Calculated properties

crystal  method  interface energy [J/m²]
NiSb/AlGaN2(10-10) stack  r2SCAN  2.04
BeCu/GaN(10-10) stack  r2SCAN  0.45